DFT results

| formula | case | method | remark | result |
|---|---|---|---|---|
| amorphous Ga-Zn oxide (Ga:Zn = 2:1) | Ga atom (neighbours O at 1.83, 1.86, 1.87 and 1.87 Å; nearest metal Ga at 2.91 Å), defect-free, quenched sample 3 | r2SCAN | not checked against measurements; a learned potential made the glass | initial-state gallium 1s core-electron binding energy minus its mean value in the film without defects 0.15 eV |
| a-Ga₂O₃ | Ga atom (bonded to 5 O; 3.11 Å from the defect) at an O vacancy holding one H (charge +1; as H on metal; the missing O was bonded to 3 Ga; nearest metals Ga at 1.6 Å, Ga at 2.8 Å, Ga at 3.0 Å, Ga at 3.1 Å and Ga at 3.3 Å) | r2SCAN | not checked against measurements; a learned potential made the glass; without the cell's charged background, about 0.2 eV higher per unit of positive charge; with the core hole its sign may differ | initial-state gallium 1s core-electron binding energy minus its mean value in the film without defects 0.52 eV; ΔEB(Ga 1s, initial state) with respect to the same site in the defect-free cell 0.50 eV |
| amorphous Ga-Zn-O with Ga:Zn = 5:1 | Ga atom (bonded to 5 O; 3.57 Å from the defect) at an O vacancy (charge +2; the missing O was bonded to 3 Ga; nearest metals Ga at 1.8 Å, Ga at 1.9 Å, Ga at 2.6 Å, Ga at 3.2 Å and Ga at 3.3 Å) | r2SCAN | not checked against measurements; a learned potential made the glass; includes a lasting rearrangement of the glass; without the cell's charged background, about 0.2 eV higher per unit of positive charge; with the core hole its sign may differ | initial-state gallium 1s core-electron binding energy minus its mean value in the film without defects -0.03 eV; ΔEB(Ga 1s, initial state) with respect to the same site in the defect-free cell 0.20 eV |
| amorphous In-Ga-O with In:Ga = 1:5 | Ga atom (neighbours O at 1.85, 1.89 and 1.93 Å; H at 1.55 Å; nearest metal Ga at 3.06 Å; 1.55 Å from the defect) at interstitial H (charge -1; as H on metal; nearest metals Ga at 1.6 Å, Ga at 2.9 Å, In at 3.4 Å, In at 3.4 Å and Ga at 3.5 Å) | r2SCAN | not checked against measurements; a learned potential made the glass; usually not the lowest form at this charge; without the cell's charged background, about 0.2 eV higher per unit of positive charge; with the core hole its sign may differ | initial-state gallium 1s core-electron binding energy minus its mean value in the film without defects -0.20 eV; ΔEB(Ga 1s, initial state) with respect to the same site in the defect-free cell -0.30 eV |
| amorphous phase of In-Ga-Zn-O with 1:4:1 cation stoichiometry | Ga atom (bonded to 5 O; 3.30 Å from the defect) at an O vacancy (charge +2; the missing O was bonded to 1 In and 2 Ga; nearest metals Ga at 2.6 Å, In at 2.6 Å, Ga at 2.8 Å, Ga at 3.0 Å and Ga at 3.2 Å) | r2SCAN | not checked against measurements; a learned potential made the glass; without the cell's charged background, about 0.2 eV higher per unit of positive charge; with the core hole its sign may differ | initial-state gallium 1s core-electron binding energy minus its mean value in the film without defects -0.45 eV; ΔEB(Ga 1s, initial state) with respect to the same site in the defect-free cell 0.03 eV |
| amorphous Ga-Zn-O with Ga:Zn = 1:1 | Ga atom (bonded to 4 O; 1.98 Å from the defect) at an O vacancy (charge 0; the missing O was bonded to 2 Ga and 1 Zn; nearest metals Ga at 1.4 Å, Zn at 1.8 Å, Ga at 2.0 Å, Zn at 3.1 Å and Zn at 3.2 Å) | r2SCAN | not checked against measurements; a learned potential made the glass; with the core hole its sign may differ | initial-state gallium 1s core-electron binding energy minus its mean value in the film without defects 0.18 eV; ΔEB(Ga 1s, initial state) with respect to the same site in the defect-free cell 0.53 eV |